DFT results

Calculations on MgMnSi$_2$O$_6$ (C2/c) with r2SCAN+U yield a largest atomic magnetic moment of 4.20 Bohr magnetons, a μ$_{0M}$ of 0.00 T and an energy of the lowest non-ferromagnetic order relative to the ferromagnetic state of -4 meV per magnetic atom.